Calculated properties

compound; space group; theory; remark; Pugh's ratio B/G; longitudinal elastic wave velocity (vl) [km s⁻¹]; vt [km s⁻¹]; average sound velocity [km s⁻¹]; Debye temp. [K]; amorphous limit of the lattice thermal conductivity [W/(m K)]
Sc2CoP; Amm2; DFT-r2SCAN; metallic, and in good metals electrons carry most of the heat; 1.55; 6.66; 3.92; 4.35; 506; 1.2